r2SCAN meta-GGA run on bulk Ge (Fd-3m) containing Mg_Ge defects at a site fraction of 1.56% (6.8×10²⁰ cm⁻³), regular array of uncharged dopant atoms, r2SCAN-optimized cell of the undoped host, site point group -43m (remark: not checked against measurements) finished: mean nearest-neighbor distance of Mg = 2.535 Å, displacement of Mg from the lattice site = 0.00 Å, mean nearest-neighbor distance of the replaced atom in the undoped host = 2.458 Å